| Crystal | Space group | System | Method | Remark | Surface energy [J/m2] |
|---|---|---|---|---|---|
| (131)-oriented LuHf₂ZrN₅ surface | Cmcm | - | r²SCAN | - | 1.8 |
| (111)-oriented Mg₂Hf₅O₁₂ surface | P1 | - | r²SCAN | - | 1.2 |
| (110)-oriented mercury pyroantimonate pyrochlore surface | - | - | r²SCAN | may be polar | 1.5 |
| Ba4Pt2Bi | I-42d | (100) surface | r2SCAN+rVV10 | - | 0.5 |
| ThPdIn | P-62m | (11-20) surface | r²SCAN | - | 1.4 |
| (001)-oriented B₂AsP surface | P-4m2 | - | r2SCAN+rVV10 | may be polar | 2.1 |
| LiRhSiO4 | Pnma | (010) surface | r²SCAN | - | 1.3 |
| La2TaVO6 | P21/c | (011) surface | r²SCAN | - | 1.1 |